DFT results

1. InGaZnO4 (amorphous), O atom (bonded to 2 In and 2 Zn; 2.69 Å from the defect) at an O vacancy (charge +2; the missing O was bonded to 1 In and 2 Ga; nearest metals Ga at 1.9 Å, Ga at 2.2 Å, In at 2.3 Å, Zn at 2.8 Å and Zn at 2.9 Å): r²SCAN (remark: such values missed their lab check; a learned potential made the glass) quadrupole coupling C_Q of ¹⁷O -2.98 MHz, field-gradient asymmetry η 0.34